First-principles data

compound	symmetry	system	functional	remark	substitution energy [eV]
ordered WS<sub>0.5</sub>Te<sub>1.5</sub>	No. 31	substitutional phosphorus on the sulfur site, 1 of 4 replaced	vdW-DF3-opt1	doubtful: it includes the strain energy of another functional's geometry	1.5
Cu<sub>2</sub>O<sub>3</sub>	No. 43	substitutional palladium on the copper site, 1 of 12 replaced	r2SCAN+rVV10	-	0.6
Y3PbC	Pm-3m	Ge substituting for Pb, 1 in 8	r2SCAN meta-GGA	-	0.3
Ge<sub>2</sub>As<sub>2</sub>Te<sub>5</sub>	No. 164	substitutional gold on the germanium site, 1 of 8 replaced	r2SCAN+rVV10	-	0.2
Mn5Si3	P63/mcm	Ga substituting for Si, 1 in 12	MACE-MPA-0 (machine-learned potential)	-	1.2
CsKZnSn	P21/m	Si substituting for Sn, 1 in 8	TM	doubtful: it includes the strain energy of another functional's geometry	0.6
InGa<sub>2</sub>As<sub>2</sub>Sb	No. 119	substitutional beryllium on the gallium site, 1 of 10 replaced	TM	doubtful: it includes the strain energy of another functional's geometry	0.6
Ru<sub>2</sub>Al<sub>3</sub>	No. 139	substitutional cobalt on the ruthenium site, 1 of 10 replaced	rVV10	doubtful: it includes the strain energy of another functional's geometry	0.4
TiNbGaAl	No. 47	substitutional zirconium on the titanium site, 1 of 8 replaced	PET-OMat-S (machine-learned potential)	-	0.2
PdIn2	C2/m	Ge substituting for In (11-fold site), 1 in 24	r2SCAN meta-GGA	-	0.5
Ba4AgZn	P4/mmm	Cd substituting for Zn, 1 in 4	r2SCAN meta-GGA	-	-0.3
ordered ZnSnP<sub>1.5</sub>Sb<sub>0.5</sub>	No. 5	substitutional silicon on the antimony site, 1 of 4 replaced	r2SCAN meta-GGA	-	1.0
IrSF	No. 160	substitutional selenium on the sulfur site, 1 of 16 replaced	SevenNet-l3i5+D3(BJ) (machine-learned potential)	-	0.4
A15 Nb<sub>3</sub>Pt	-	substitutional lithium on the niobium site, 1 of 24 replaced	HSE06 hybrid DFT	doubtful: it includes the strain energy of another functional's geometry	0.7
Nb3Al2C	P4132	Pb substituting for Nb, 1 in 24	r2SCAN+rVV10	doubtful: it includes the strain energy of another functional's geometry	4.6
HfTaNb<sub>2</sub>C<sub>4</sub>	No. 160	substitutional oxygen on the carbon site (next to 3 Hf and 3 Nb), 1 of 16 replaced	GGA-PBEsol	-	-3.2